Simulation summary

Formula, Case, Functional, Remark, Result
a-SiO2 slab with 4.1 surface OH per nm², "reaction O-H* + MoO2Cl2 → O-MoO2Cl* + HCl at a full inhibitor layer of dichlorodimethylsilane (bound by SiMe2Cl2 + H* → SiC2H6Cl* + HCl; 2.8 per nm²), less one molecule per cell,, surface cell area 1.45 nm², p = 10 Pa", transition-state theory on rev-vdW-DF2//r2SCAN+rVV10, not checked against measurements; one patch of a glass that a learned potential made; the slab has a lower form; with estimated vibrations, "Arrhenius activation energy for reaction from the adsorbed state (400 °C) 0.88 eV; log10 of the surface reaction rate constant relative to the adsorbed state, k in s⁻¹, T = 400 °C 6.6; log10 of the back-reaction rate constant in s⁻¹ at 400 °C 9.4; log10 of the reaction probability at 400 °C -7.3"
amorphous Si3N4 with 4.3 NH2 and 4.3 NH per nm², "reaction [C2H3O2]* + Hf(MeCp)2Me2 → Me* + [C2H3O2]Hf(MeCp)2Me (Hf(MeCp)2Me2 = dimethylbis(methylcyclopentadienyl)hafnium) at a full inhibitor layer of acetic acid (bound by AcOH + NH2* → C2H3O2* + NH3; 4.3 per nm²), less one molecule per cell,, 1.16 nm² cell, gas at 10 Pa", transition-state theory on ωB97M-V//r2SCAN+rVV10, "not checked against measurements; crowded by its periodic images; from a constrained structure, not a true saddle; its edge-sharing tetrahedra may be unusually reactive; one patch of a glass that a learned potential made; the slab has a lower form; with estimated vibrations", "Arrhenius activation energy for reaction from the adsorbed state (250 °C) 1.74 eV; log10 of the surface reaction rate constant relative to the adsorbed state, k in s⁻¹, T = 250 °C -4.8"
bare Ru(0001), "reaction HfCp(NMe2)3 → C11H22HfN3* + H* (by C-H scission; HfCp(NMe2)3 = (cyclopentadienyl)tris(dimethylamido)hafnium) at a full inhibitor layer of hexafluoroacetylacetone (enol) (bound by Hhfac → C5HO2F6* + ½ H2; 2.5 per nm²), 1.57 nm² cell, gas at 10 Pa", transition-state theory on optB88-vdW//r2SCAN+rVV10, "not checked against measurements; an unconfirmed saddle; the inhibitors move aside, over an unknown barrier; with estimated vibrations", "Arrhenius activation energy for reaction from the adsorbed state (250 °C) 0.48 eV; log10 of the surface reaction rate constant relative to the adsorbed state, k in s⁻¹, T = 250 °C 3.7; log10 of the reaction probability at 250 °C -6.4"